Calculated properties

the reactant complex of the gas-phase protolysis SiH(N(CH3)2)3 + HCOOH → Si(N(CH3)2)3(OCHO) + H2, singlet | ωB97X-D3(BJ) | r_Si–H (bond cleaved in the reaction): 1.49 angstrom | MBO(Si–H) for the bond broken during the reaction: 0.98 | r_H–O (bond cleaved in the reaction): 1.01 angstrom | MBO(H–O) for the bond broken during the reaction: 0.86 | silicon–oxygen distance for the bond that the reaction forms: 3.57 angstrom | Mayer bond order of the new Si–O bond made by the reaction: 0.00
SiH2Cl2* dissociation to SiHCl2* + H* on the (10-12) face of Si-terminated NbSi2 carrying 3.9 N(CH3)2 per nm², slab area 1.53 × 10⁻¹⁴ cm² per cell | optB88-vdW//rev-vdW-DF2 (remark: the same calculation in rev-vdW-DF2 missed its lab check on clean surfaces' barriers; the surface itself rearranges; the layer rearranges into a higher form than its reference, and a lower one may exist; getting through the layer probably has a higher barrier) | activation barrier for the back reaction starting from separately adsorbed products: 0.36 eV | apparent activation barrier, referenced to the gas-phase reactant: -0.16 eV
near-interface H interstitial at HfO2 on GaN(0001), 5.1 Å into the GaN from interface 2, the N face, (000-1), of GaN against HfO2, bonded to 1 N at charge +1, bonded to 3 Ga at charge -1, Fermi level at the VBM of GaN, against H2 molecules | HISS (remark: one site in one model; not checked against measurements) | defect formation energy in charge state +1: -1.77 eV | defect formation energy in charge state 0: 3.13 eV | defect formation energy in charge state -1: 5.37 eV
a-Ta3N5, reaction Ta-N + H2S → Ta-SH + H-N of one molecule with one Ta-N bond, for a single typical 2.09 Å bond, target Ta 5-fold coordinated by N, leaving N 4-fold by Ta at 97°, 99° and 148° to the bond | rev-vdW-DF2 on r²SCAN+rVV10 geometries (remark: the same calculation in r2SCAN+rVV10 missed its lab check on reaction energies; a learned potential made the glass; other bonds change too; the search is unsure in glasses with a metal; the attacked bond doesn't fully break) | ΔEr with respect to the isolated gas molecule and the empty glass host (exothermic if < 0): 1.25 eV
monoclinic HfO2 (No. 14), Sc–vacancy complex (Sc_Hf–Va_O), charge-state-specific ground-state geometry | HSE06 (remark: the supercell may bias an open shell's anisotropy; not checked against measurements) | minimum principal component of the elastic dipole tensor for q = 0 (positive = expansive): -4.3 eV | median of the three elastic dipole tensor eigenvalues for the defect with charge 0 (positive when the crystal tends to expand): -2.4 eV | largest principal value of the elastic dipole tensor in charge state 0 (positive for lattice expansion): -0.4 eV
near-interface Si dangling bond with three N back-bonds at Si3N4 on both polar faces of Al0.25Ga0.75N, 1.0 Å into the amorphous Si3N4 from interface 2, the N face, (000-1), of Al0.25Ga0.75N against Si3N4, total charge 0, reaction: Si-H + H2O → Si-OH + H2 | HSE06 (remark: one path at one site in one model; not checked against measurements) | activation energy of the forward reaction: 1.77 eV | reverse barrier: 1.45 eV | total-energy change from initial to final state: 0.32 eV
amorphous In-Ga-Zn oxide (In:Ga:Zn = 2:1:1), O atom (bonded to 1 In, 1 Ga and 1 Zn; 2.55 Å from the defect) at an O vacancy holding one H (charge -1; as H on metal; the missing O was bonded to 1 In and 2 Ga; nearest metals Ga at 1.9 Å, Ga at 2.0 Å, In at 2.3 Å, In at 3.0 Å and Zn at 3.5 Å) | r2SCAN (remark: such values missed their lab check; a learned potential made the glass; it may ionize in a larger cell; metals trap two of the electrons, and in HSE06 such forms are almost never as stable as charge +1) | oxygen-17 quadrupolar coupling C_Q: 4.41 MHz | asymmetry parameter of the nuclear quadrupole interaction: 0.60
Si2N2O, recoiling O atom, sinoite structure, axes c < b < a, bonded to 2 Si, 200-atom cell at 0 K, kicked along [-0.39 1 -0.21], 48° from pointing at a bonded neighbour, on a line that passes 0.6 Å from the N atom 2.6 Å ahead, one trajectory after a recoil of 22.6 eV | r2SCAN (remark: not checked against measurements) | excess energy of the relaxed damaged cell over the undamaged cell: 9.32 eV